compound & case & theory & remark & net Bader charge on the molecule [e] & maximum intramolecular bond distance [Å] & largest shift in position of a host atom [Å] & glass strain energy [eV] \\
\hline
amorphous SiO2 of ordinary density, built by bond switching & one NH3 molecule, at one cell's lowest site, centred 2.28 Å from the nearest atom of the undisturbed glass, closest contact N to Si 2.01 Å, at rest & r²SCAN+rVV10 & the glass is a bond-switching model & 0.06 & 1.023 & 0.33 & 1.15 \\